Crystal & Symmetry & Method & Remark & Formation enthalpy [eV/atom] & experimental value \\
\hline
Mo3NbSe8 & P-6m2 & rev-vdW-DF2 & - & -0.7 & - \\
InAlTe$_{2}$ & Pnma & TM & doubtful: it includes the strain energy of another functional's geometry & -0.3 & - \\
Pt$_{2}$GaS$_{3}$ & Cm & PBEsol & - & -0.4 & - \\
Mg$_{5}$BeNiSe$_{8}$ & Immm & r2SCAN & - & -1.0 & - \\
La$_{6}$Zn$_{4}$CdSi & Cmmm & HSE06 & - & -0.4 & - \\
SrPtCuZn & R3m & r2SCAN & - & -0.5 & - \\
Ba$_{2}$In$_{2}$O$_{5}$ & Ima2 & PBEsol+D3 & doubtful: it includes the strain energy of another functional's geometry & -2.3 & - \\
Ba4Al6O12Se & I-43m & HSE06 & - & -3.2 & - \\
TiMoNiCo$_{5}$ & Pmm2 & PET-OMat-S (machine-learned potential) & - & -0.1 & - \\
Ba3FeTa2O9 & P-3m1 & r2SCAN & - & -3.1 & - \\
SrAuBi & P-6m2 & r2SCAN+SOC & doubtful: it includes the strain energy of another functional's geometry & -0.8 & - \\
GeF$_{4}$ & C2/c & PET-MAD-S 1.6+D3(BJ) (machine-learned potential) & - & -2.5 & - \\
Mo$_{2}$C & P$\bar{3}$1m & r2SCAN & - & -0.2 & Mo2C (phase not stated): formation enthalpy -45.56 kJ/mol (298 K) \\
BaZrN$_{2}$ & I$\bar{4}$2d & PET-MAD-S 1.6 (machine-learned potential) & - & -1.5 & - \\
Tl$_{4}$RuO$_{4}$ & C2/m & r2SCAN & - & -0.8 & - \\
thortveitite-type In$_{2}$Si$_{2}$O$_{7}$ & - & PBEsol & - & -2.3 & - \\